Calculated properties

At the TPSS level, Fe2MgNb (space group Fm-3m) shows an electronic DOS in a window of about ±0.2 eV centered on the Fermi energy of 1.561 states/eV per atom, an average v_F of 2.114 10⁵ m/s, an electron spin polarization in an energy window around E_F of -48.61 % and a maximum site-projected spin moment of 1.957 Bohr magnetons.
According to MS2, titanium nitride (space group P-6m2) has an electronic DOS in a window of about ±0.2 eV centered on the Fermi energy of 0.530 states/eV per atom, an average v_F of 2.952 10⁵ m/s, an electron spin polarization in an energy window around E_F of 42.77 % and a maximum site-projected spin moment of 0.415 Bohr magnetons.
According to HSE06, AlNp2Rh2 (space group P4/mbm) has an electronic DOS in a window of about ±0.2 eV centered on the Fermi energy of 0.522 states/eV per atom, an electron spin polarization in an energy window around E_F of 16.62 % and a maximum site-projected spin moment of 3.432 Bohr magnetons.
According to WC, GeTa (space group Immm) has an electronic DOS in a window of about ±0.2 eV centered on the Fermi energy of 0.229 states/eV per atom and an average v_F of 4.027 10⁵ m/s.
At the TASK level, KLaNbO6Ti (space group F-43m) shows an electronic DOS in a window of about ±0.2 eV centered on the Fermi energy of 0.218 states/eV per atom.
According to LDA (VWN), plutonium monotelluride (space group Pm-3m) has an electronic DOS in a window of about ±0.2 eV centered on the Fermi energy of 2.732 states/eV per atom, an average v_F of 0.921 10⁵ m/s, an electron spin polarization in an energy window around E_F of 92.65 % and a maximum site-projected spin moment of 5.266 Bohr magnetons.
At the LDA level, Co2MnNi (space group I-4m2) shows an electronic DOS in a window of about ±0.2 eV centered on the Fermi energy of 1.498 states/eV per atom, an average v_F of 1.891 10⁵ m/s, an electron spin polarization in an energy window around E_F of 16.42 %, a G_VRH of 148.0 GPa, an aggregate Young's modulus Y (VRH) of 374.7 GPa and a single-crystal elastic constant C11 of 383.6 GPa.
At the PBEsol level, Ti2W2Co2NiPt (space group Cmmm) (-0.5% biaxial strain in the (001) plane) shows an electronic DOS in a window of about ±0.2 eV centered on the Fermi energy of 0.937 states/eV per atom, a strain-induced change in total energy of 0.629 meV atom⁻¹ and a mean in-plane stress σ_∥ (positive = tensile) of -1.401 GPa.
At the PBEsol level, Fe2Mn3NiPt2 (space group Pmm2) ((001)-plane biaxial strain: +3%, cell clamped out of plane) shows an electronic DOS in a window of about ±0.2 eV centered on the Fermi energy of 1.149 states/eV per atom, an electron spin polarization in an energy window around E_F of 14.44 %, a maximum site-projected spin moment of 3.039 Bohr magnetons and a mean in-plane stress σ_∥ (positive = tensile) of 10.34 GPa.
At the PBEsol level, SmYCo (space group Immm) (+0.5% biaxial strain in the (100) plane) (remark: doubtful) shows an electronic DOS in a window of about ±0.2 eV centered on the Fermi energy of 3.662 states/eV per atom, an electron spin polarization in an energy window around E_F of 77.88 %, a maximum site-projected spin moment of 5.543 Bohr magnetons, a strain-induced change in total energy of 0.178 meV atom⁻¹ and a mean in-plane stress σ_∥ (positive = tensile) of 0.290 GPa.
At the LDA level, CoIr2PdY2 (space group C2/m) (remark: not the ground state) shows an electronic DOS in a window of about ±0.2 eV centered on the Fermi energy of 1.005 states/eV per atom, an electron spin polarization in an energy window around E_F of -19.38 % and a maximum site-projected spin moment of 1.165 Bohr magnetons.
At the r²SCAN+rVV10+SOC level, Ag4Ba2InSi3 (space group P-4m2) shows an electronic DOS in a window of about ±0.2 eV centered on the Fermi energy of 0.458 states/eV per atom.
According to r²SCAN, Cd2Se3Sn2Te (space group P4mm) has an electronic DOS in a window of about ±0.2 eV centered on the Fermi energy of 0.102 states/eV per atom.
According to LDA, Se3Te3TiZr2 (space group P3m1) (same cell size and shape as HfZr2Se3Te3) has an electronic DOS in a window of about ±0.2 eV centered on the Fermi energy of 0.366 states/eV per atom.
At the PBEsol level, AgCo3Ru (space group R3m) (same cell size and shape as RuCo3Cu) shows an electronic DOS in a window of about ±0.2 eV centered on the Fermi energy of 1.081 states/eV per atom, an electron spin polarization in an energy window around E_F of -30.56 % and a maximum site-projected spin moment of 1.605 Bohr magnetons.
At the LAK level, InAl3PBi3 (space group Pmm2) (on the lattice of InGa3PBi3) shows an electronic DOS in a window of about ±0.2 eV centered on the Fermi energy of 0.018 states/eV per atom.
At the PBEsol+D3(BJ) level, ClCuI (space group P-1) (under uniaxial strain of +0.75% in the [100] direction) shows an electronic DOS in a window of about ±0.2 eV centered on the Fermi energy of 0.593 states/eV per atom.
At the r²SCAN level, ScTa6Nb2 (space group P-3m1) (+1% uniaxial strain along [11-20]) shows an electronic DOS in a window of about ±0.2 eV centered on the Fermi energy of 1.130 states/eV per atom, a strain-induced change in total energy of 0.624 meV atom⁻¹ and a uniaxial stress (+ tensile, − compressive) of 1.246 GPa.
At the PBEsol level, IrPd8 (space group I4/mmm) shows an electronic DOS in a window of about ±0.2 eV centered on the Fermi energy of 2.013 states/eV per atom.
At the WC level, Al2C3Ti2 (space group C2/m) shows an electronic DOS in a window of about ±0.2 eV centered on the Fermi energy of 0.397 states/eV per atom.
At the OFR2 level, 1T-hafnium ditelluride shows an electronic DOS in a window of about ±0.2 eV centered on the Fermi energy of 0.202 states/eV per atom and an average v_F of 3.673 10⁵ m/s.
According to LDA, 3R-niobium disulfide (space group R3m) (1 GPa) has an electronic DOS in a window of about ±0.2 eV centered on the Fermi energy of 0.867 states/eV per atom and an average v_F of 2.620 10⁵ m/s.
At the SCAN level, As2Au2BaPb (space group P-3m1) shows an electronic DOS in a window of about ±0.2 eV centered on the Fermi energy of 0.159 states/eV per atom.
According to optB88-vdW, dinickel germanide (space group P-62m) ((0001)-plane biaxial strain: +2%) has an electronic DOS in a window of about ±0.2 eV centered on the Fermi energy of 0.463 states/eV per atom.